First-principles data

According to DFT-r2SCAN, trigonal Ag4Au2InSn (P3m1, trigonal) (1/1 superlattice) (remark: doubtful: differences from other cells or methods may come from unequal k-meshes, smearings or other settings) has an avg. NN distance r_NN of 2.913 Å, a length of lattice vector a of 3.038 Å, a lattice constant c of 19.20 Å and an In–neighbour distance averaged over the 12 closest atoms of 3.015 Å. According to DFT-HSE06, tetragonal barium peroxide (I4/mmm, tetragonal) (remark: doubtful: two programs disagree under PBEsol) has an avg. NN distance r_NN of 1.877 Å and a lattice constant c of 3.804 Å. In experiments on it, a = 3.816, c = 6.851 Å (C11, tetragonal). According to DFT-r2SCAN, Mn2FeIr2CoAlGa (P-4m2) (2 + 2 superlattice) (remark: doubtful: the cell's symmetry or starting geometry may have kept it from a lower structure) has an avg. NN distance r_NN of 2.569 Å, a length of lattice vector a of 4.266 Å and a lattice constant c of 11.61 Å.